DFT results

## RuCo2Ni2RhAl6 in #25
HISS results
remark: doubtful
ΔE_mix vs. Pmm2 RuCo2Ni3Al6 and Pmm2 RuCo2Rh3Al6: -18.12 meV atom⁻¹